formula & symmetry & case & method & remark & result \\
\hline
Si(nPr)(OMe)3 adsorbed on α-cristobalite SiO2(101) with 4.9 single silanols per nm² & - & molecularly adsorbed at 0.61 per nm² & RPBE-D3//r2SCAN+rVV10 & the same calculation in r2SCAN+rVV10 missed its lab check & adsorption energy (negative if bound) -0.96 eV \\
Si(100)-(2×1), with one F on each dimer atom & - & etch step (*Si)SiF3 → *SiF + SiF2(g) (SiF2 leaving; once the site has reacted with 2 F2; Ge in place of one of the site's Si neighbours), 1.18 nm² cell & RPBE//r2SCAN+rVV10 & r2SCAN+rVV10 missed its lab check on barriers & activation barrier 1.95 eV; reverse barrier (from an intermediate) -0.02 eV; overall barrier (largest rise from any state to a later one, desorption included) 2.01 eV \\
amorphous multicomponent oxide with In, Ga and Zn cations in a mole ratio of 2:1:3 & - & O atom (neighbours Ga at 1.80 Å (which has 3 O), Zn at 1.97 Å (4 O), In at 2.12 Å (6 O); 2.76 Å from the defect) at an O vacancy holding one H (charge 0; as H on metal; the missing O was bonded to 2 In, 1 Ga and 1 Zn; nearest metals Zn at 2.1 Å, In at 2.2 Å, In at 2.2 Å, Ga at 2.2 Å and Zn at 3.4 Å) & DFT (r2SCAN) & a learned potential made the glass; this form is never the stable one in HSE06 & net s spin on the atom (in its PAW sphere) 0.001 electrons; net p spin on the atom (in its PAW sphere) 0.044 electrons \\
nitrogen–gold neutral-atom pair in isolation & - & energies in the center-of-mass system, collision at zero impact parameter, lowest state found & scalar-relativistic MP2 & not checked against measurements & distance of closest approach (at 1000 eV) 0.4751 Å; distance of closest approach (at 3000 eV) 0.3187 Å \\
second transition state of Si-O bond rupture in the wet etching of SiO$_2$ by aqueous H$_2$F$_3$⁻ (cluster model Si(OH)F$_2$-OSiH$_3$) & - & 3 further explicit waters, etchant at 1 mol/L, associative path; at this point: H transfer & ωB97M-V/SMD//B3LYP-D4 & - & Si-O Wiberg bond order (bond to the leaving group) 0.67; intrinsic atomic orbital charge on the central Si 2.01 e; intrinsic atomic orbital charge on the leaving O -1.02 e \\
zinc-blende GaP & F-43m & Ge on P's site, charge -1, no free-carrier scattering, 1e20 defects/cm³ & r2SCAN + T-matrix and Boltzmann transport & this method missed its lab check on dopants that give free carriers; the defect's scattering is probably a little low & lattice thermal conductivity at 300 K (free paths limited by boundaries to 20 nm) 6.92 W/(m K); lattice thermal conductivity at 300 K (free paths limited by boundaries to 100 nm) 16.2 W/(m K); lattice thermal conductivity at 300 K (free paths limited by boundaries to 1000 nm) 35.2 W/(m K) \\
polar orthorhombic (Pca21) ZrO2 & - & (111) film at -1% biaxial strain & r2SCAN+rVV10 & - & volume per cation site 33.50 Å³; mean polar displacement of the anions from their fluorite sites 0.296 Å; mean in-plane stress (positive if tensile) -4.0 GPa \\
charge-compensated Ho-doped tetragonal Hf$_{0.5}$Zr$_{0.5}$O$_2$ (P42/nmc) with Ho on 6.25% of cation sites and vacancies on 1.56% of O sites & - & σ = 0, single SQS configuration, Hf$_{15}$Zr$_{15}$Ho$_2$O$_{63}$ & DFT (LDA) & not checked against measurements & shortest edge of the pseudocubic cell 5.032 Å; middle edge of the pseudocubic cell 5.043 Å; longest edge of the pseudocubic cell 5.088 Å \\
ordered Hf$_{0.5}$Zr$_{0.5}$O$_2$ & P2$_1$, #4 & Ti on the Zr site (Ti$_{Zr}$), ordered phase of the alloy & DD-RSH-CAM & the carriers may be the host's own; a charge may not be stable; this method missed its lab check & highest stable charge 2 e \\
gas-phase dissociative electron attachment e⁻ + SnMe3(vinyl) → SnMe3⁻ + C2H3 & - & - & B2GP-PLYP-D3(BJ)//ωB97X-D3(BJ) & not checked against measurements & thermochemical threshold energy at 0 K 1.76 eV \\
amorphous Si$_3$N$_4$ with NH$_2$ and NH (rearranged, 3.4 HCl adsorbed per nm²) & - & 1.16 nm² supercell & RPBE//r2SCAN+rVV10 & a rebuilt layer, which a real surface needn't reach; one patch of a glass that a learned potential made & shift of the vacuum level from the unmodified surface (against the potential deep in the slab) 0.70 eV \\
one added water molecule (whole or as two hydroxyls) in amorphous Ga-Zn oxide (Ga:Zn = 2:1) & - & at a site beside a void where it rests at charge 0 as two hydroxyls, with O bonded to Zn at 1.98 Å, Zn at 2.31 Å, and O bonded to Ga at 1.91 Å, Zn at 1.98 Å & hybrid DFT (HSE06) & a learned potential made the glass; not checked against measurements, and a related check on crystals missed; one site in one model; includes a lasting rearrangement of the glass & energy as two hydroxyls less that as the whole molecule 0.02 eV \\
HfSiO$_4$ & I4$_1$/amd, #141 & H in an interstitial position neighboring H in an interstitial position (H$_{i}$–H$_{i}$), charge -1, spin 1/2, about C2 symmetry, nucleus: Hf with 8 O at 2.11 to 2.31 Å, 3.1 Å from the atom with the most spin, mean of 2 alike & hybrid DFT (HSE06) & this charge is never the stable one; the isotropic part lacks core polarization & principal ¹⁷⁷Hf hyperfine value (smallest in size) 6.46 MHz; principal ¹⁷⁷Hf hyperfine value (middle in size) 6.79 MHz; principal ¹⁷⁷Hf hyperfine value (largest in size) 7.56 MHz \\
the gas-phase reaction Se(nPr)2 → Se(nPr) + nPr & - & - & PBE0-D3(BJ) & - & Se-C distance to the leaving ligand in the reactant 1.950 Å; total Wiberg-Mayer bond order to the leaving ligand 0.99; relaxed force constant of the bond that breaks 248 N/m; Bader charge on the leaving ligand in the reactant -0.07 e; electronic dissociation energy to unrelaxed fragments 309 kJ/mol \\
fcc Rh(100) with a thin Rh$_2$O$_3$ capping layer generated by melt-quench & - & 43×10¹⁸ atoms/m² layer, arithmetic mean of 2 samples, lateral supercell area 116 Å² & LAK + Boltzmann transport & the same calculation in r2SCAN missed its lab check; a learned potential made the layer & diffuseness 1 - p of electron scattering (share of drift momentum lost, 0 if specular) 0.879; added resistivity times thickness per surface of a thick film 5.80 μΩ cm nm \\
amorphous multicomponent oxide with In, Ga and Zn cations in a mole ratio of 3:1:2 & - & In atom (bonded to 6 O; 2.57 Å from the defect) at an O vacancy (charge 0; the missing O was bonded to 3 In; nearest metals In at 1.3 Å, In at 1.9 Å, In at 2.6 Å, In at 3.6 Å and Zn at 3.8 Å) & HSE06 on r2SCAN geometries & such values missed their lab check, which had only other elements; a learned potential made the glass & quadrupole coupling C_Q of ¹¹⁵In -300 MHz \\